Calculated properties

a-InGaZnO₄ cooled at a rate of 270 × 10¹² K/s, O atom (neighbours Ga at 1.95 Å (which has 5 O), Zn at 2.02 Å (5 O), Zn at 2.04 Å (4 O), In at 2.25 Å (5 O)), pristine structure from quench run 5 | r²SCAN (remark: not checked against measurements; a learned potential made the glass) | initial-state O 1s binding energy relative to the average for oxygen in the defect-free film -0.05 eV